We ran MACE-MPA-0+D3(BJ) (machine-learned potential) on Ga_Cd (site 1 of 3) in Cd3SbBr3 (space group Pm) (on 1 of 12 sublattice sites) and found that its substitution energy is 0.48 eV.
We ran DFT (PBEsol) on Cs2TlVSe4 (space group I-42m) and found that its lowest optical phonon at the zone centre (negative if imaginary) is 31.54 cm⁻¹.
When Sc_Y (next to 12 Ni and 4 Y) in Y3Ni8Ag (space group R3m) (on 1 of 9 sublattice sites) is calculated with PET-MAD-S 1.6 (machine-learned potential), the substitution energy is -0.24 eV.
When the (100) face of Sc3SnO (space group P4/mbm) (12.3 Å thick film) is calculated with MGGAC, the work function is 2.75 eV.
We ran HSE06 hybrid DFT on LaGa2Si2 (space group P-3m1) and found that its density of states within about 0.4 eV of the Fermi level is 0.323 states/eV per atom.
We ran r2SCAN meta-GGA on Tl4Cr2F2I5Cl (space group C2/m) and found that its energy of formation is -1.25 eV/atom.
We ran HSE06 hybrid DFT on Sb_W (site 2 of 4) in WSiC2 (space group R3m) (25% Sb substitution) and found that its density of states within about 0.4 eV of the Fermi level is 0.283 states/eV per atom.
We ran PET-OMAD-S (machine-learned potential) on C_i (q = 0) in Ag12Zn3Al (space group P4/mmm) (vs. pure elements, 32 atoms/cell) and found that its defect formation energy is 3.60 eV.
We ran PET-OMat-S (machine-learned potential) on Ta_Ti in ZrTiSi2O8 (space group Cm) (on 1 of 4 sublattice sites) and found that its substitution energy is 0.65 eV.
When Fe_Mo in La2MoO5 (space group I4/m) (on 1 of 4 sublattice sites) is calculated with r2SCAN+rVV10, the substitution energy is 1.74 eV.
We ran GAM on TiNbRu2 (space group P4/mmm) (remark: doubtful: it includes the strain energy of another functional's geometry) and found that its energy of formation is -0.45 eV/atom.
We ran EAM (force field) on Pt4CuAl3 (space group Fmmm) (remark: doubtful: it relaxed to a cell whose proportions differ from the given one's by over 8%) and found that its elastic constant C44 is 71.62 GPa, its Poisson's ratio (Hill average) is 0.368, its longitudinal speed of sound in a polycrystal is 4.510 km/s, its transverse speed of sound in a polycrystal is 2.058 km/s and its elastic Debye temperature is 282.8 K.